Computed values

At the PBEsol level, the (010) surface plane of TiVO4 (Cmmm) (6.5 Å thick) shows a mean distance to the nearest neighbour of 1.834 Å, a distance between the film's outermost nuclei of 5.848 Å and a shortest distance between two atoms of 1.765 Å.
At the LDA level, an ultrathin sheet of MgSn2GeO4 (Pm) (layer count 1) (remark: doubtful: it includes the strain energy of another functional's geometry) shows a formation energy of -1.7 eV/atom.
According to PBE, a neutral Ga-on-In antisite (site 1 of 2) in In2GaAlN4 (I-4) (32-atom cell, from the pure elements) (remark: doubtful: it includes the strain energy of another functional's geometry) has a formation energy of -1.2 eV.
At the PBE+D3(BJ) level, vulcanite (copper(II) telluride) shows a density of states within about 0.2 eV of the Fermi level of 0.351 states/eV per atom and a mean Fermi velocity of 7.008 10⁵ m/s.